Calculated properties

1. solid Zr(C13H14Si)(NMe2)2 (C13H14Si has SMILES c1c[cH-]c([Si]2(c3cc[cH-]c3)CCC2)c1), molecular crystal, space group P-1, 2 formula units per primitive cell: rev-vdW-DF2 mean Zr-N bond length 2.100 Å, mean Zr-C bond length 2.581 Å, smallest intermolecular C–H separation 2.71 Å, shortest H···H contact between neighboring molecules 2.19 Å, shortest C···C contact between neighboring molecules 3.36 Å
2. solid Zr(C14H24N)(C7H7) (C14H24N has SMILES Cc1c(C(C)(C)C)[n-]c(C(C)(C)C)c1C, C7H7 has SMILES C1=CC=C[CH-]C=C1), molecular crystal, space group P212121, 4 formula units per primitive cell: rev-vdW-DF2 mean Zr-N bond length 2.334 Å, mean Zr-C bond length 2.415 Å, shortest H···H contact between neighboring molecules 2.24 Å, smallest intermolecular C–H separation 2.82 Å, shortest C···C contact between neighboring molecules 3.50 Å